First-principles data

Crystal, Symmetry, System, Functional, Remark, Result
MgHfTiAg, P4mm, -, GGA-PBEsol, -, density of electronic states g(E) within roughly 0.2 eV on either side of the Fermi level 0.559 states/eV per atom; Fermi-surface average of v_F 3.561 10⁵ m/s
Ag3Sn2Sb, P4/mmm, -, TM, -, density of electronic states g(E) within roughly 0.2 eV on either side of the Fermi level 0.382 states/eV per atom
Mo2CrMn3, R-3m, -, HSE, -, density of electronic states g(E) within roughly 0.2 eV on either side of the Fermi level 0.844 states/eV per atom
TaWN2, P-6m2, -, GGA-PBEsol, -, density of electronic states g(E) within roughly 0.2 eV on either side of the Fermi level 0.409 states/eV per atom; Fermi-surface average of v_F 5.564 10⁵ m/s
KRuO3, R-3, -, DFT-LDA, "doubtful: the average over energy may be far from the value at the Fermi level itself, and can even change the other way", density of electronic states g(E) within roughly 0.2 eV on either side of the Fermi level 0.492 states/eV per atom
Ti, Pm-3n, -, HSE, -, density of electronic states g(E) within roughly 0.2 eV on either side of the Fermi level 0.498 states/eV per atom; spin polarization near E_F -54.32 %; maximum spin magnetic moment on a single atom 1.083 μ_B
Cs2PbSi, Cmcm, -, HSE, -, density of electronic states g(E) within roughly 0.2 eV on either side of the Fermi level 0.494 states/eV per atom
Fe3AlGe2, P6/mmm, -, r²SCAN, -, density of electronic states g(E) within roughly 0.2 eV on either side of the Fermi level 0.410 states/eV per atom; spin polarization near E_F -11.36 %; maximum spin magnetic moment on a single atom 2.189 μ_B
V5Co, Cmmm, -, r²SCAN, -, density of electronic states g(E) within roughly 0.2 eV on either side of the Fermi level 0.867 states/eV per atom
Ni7Pd2, P-62m, -, PBEsol+SOC, -, density of electronic states g(E) within roughly 0.2 eV on either side of the Fermi level 1.904 states/eV per atom; maximum spin magnetic moment on a single atom 0.734 μ_B; maximum absolute local orbital moment 0.067 μ_B
IrIn2, Fm-3m, -, BEEF-vdW, -, density of electronic states g(E) within roughly 0.2 eV on either side of the Fermi level 0.511 states/eV per atom; Fermi-surface average of v_F 7.985 10⁵ m/s; VRH shear modulus G 30.52 GPa; Hill-averaged Young's modulus 82.85 GPa; single-crystal elastic constant C11 135.4 GPa; single-crystal elastic constant C12 77.18 GPa
TaSbRh6, P4/mmm, -, rMS-RPBEl, -, density of electronic states g(E) within roughly 0.2 eV on either side of the Fermi level 0.539 states/eV per atom
Ti3CoPt2Si3, P3m1, ε_biax = +2% in the (0001) plane, PBEsol+SOC, -, density of electronic states g(E) within roughly 0.2 eV on either side of the Fermi level 0.649 states/eV per atom
MgRh5P, P4/mmm, on the lattice of MgPt5P, LAK, -, density of electronic states g(E) within roughly 0.2 eV on either side of the Fermi level 0.875 states/eV per atom
Fe2WCSn, P4/mmm, ε_biax = +1% in the (001) plane, HSE, -, density of electronic states g(E) within roughly 0.2 eV on either side of the Fermi level 0.304 states/eV per atom; spin polarization near E_F -78.95 %; maximum spin magnetic moment on a single atom 2.490 μ_B
Hg2ZnSb2, P3m1, -, PBEsol+D3(BJ), -, density of electronic states g(E) within roughly 0.2 eV on either side of the Fermi level 0.424 states/eV per atom